Computed values

the tetragonal La$_{2}$Rh$_{2}$Au (201) surface (space group No. 127) was studied in RPBE (remark: on (201), next to La and Rh), where its dissociative adsorption barrier of gas-phase N$_{2}$ (RPBE) equals 2.48 eV, its RPBE transition-state energy for N$_{2}$ dissociation equals 2.48 eV and its final-state energy E$_{FS}$ for N$_{2}$ dissociation (adjacent fragments, RPBE) equals 0.92 eV.

Within r²SCAN, tetragonal Pd$_{5}$GaAl$_{2}$ (space group No. 139) is found to have a net spin moment of 0.00 μ_B/atom.